First-principles data

Q: What does DFT (r2SCAN) give for GdPdAuIn (F-43m)?
A: The maximum on-site magnetic moment is 7.07 μ_B, the magnetization is 1.03 T, the modulus of the electron spin polarization P(E_F) is 10 % and the energy advantage of parallel spin alignment over the best alternative arrangement is 0.0 meV per magnetic atom.